tetragonal Al2WZr2 (P4/mbm, tetragonal) by HSE06 => volume 18 Å³/atom
tetragonal ZrPb2O2Se2 (I4/mmm, tetragonal), +3% uniaxial strain along [110] by r2SCAN => volume 21 Å³/atom